gaseous Nb(NH2)3, name: triamidoniobium by binary-encounter-Bethe (BEB) theory on G0W0 levels//ωB97X-D3(BJ) (remark: not checked against measurements) → peak electron-impact TICS 15.6 Å², electron kinetic energy at the ionisation cross-section peak (E_peak) 70 eV
gaseous CBr3, name: tribromomethyl radical by binary-encounter-Bethe (BEB) theory on Hartree-Fock orbitals with an ωB97M-V threshold (remark: this method missed its lab check) → peak electron-impact TICS 13.2 Å²
gaseous AlH2(NMe2), name: (dimethylamido)dihydridoaluminium by binary-encounter-Bethe (BEB) theory on G0W0 levels//ωB97X-D3(BJ) (remark: this method missed its lab check) → peak electron-impact TICS 12.5 Å²
gaseous AlH(NH2)2, name: diamidohydridoaluminium by binary-encounter-Bethe (BEB) theory on Hartree-Fock orbitals with an ωB97M-V threshold (remark: this method missed its lab check) → peak electron-impact TICS 8.45 Å²